Calculated properties

Ba2B2O5 (No. 14); DFT-r2SCAN; density-of-states mass of conduction electrons 0.55 mₑ; effective density of states in the conduction band at 300 K 1e+19 cm⁻³; energy difference between the first and second conduction bands 0.33 eV; hole mass 5.5 mₑ; density-of-states mass md* for holes 6.2 mₑ; Nv at 300 K 3.9e+20 cm⁻³
LuO2H2Cl (No. 11); r2SCAN+rVV10; stiffness matrix element C46 5.4 GPa